Simulation summary

With rev-vdW-DF2 on r²SCAN+rVV10 geometries, we obtain for one Nb atom on free-standing monolayer 1H-MoSe2 with O in place of one Se of the upper face (remark: the same calculation in r2SCAN+rVV10 missed its lab check; the highest hop lies on one face, not in the crossing) a penetration transition-state energy vs. free atom of -2.33 eV and a transition-state energy for passing through the sheet, relative to an adatom on the pristine sheet of 0.13 eV.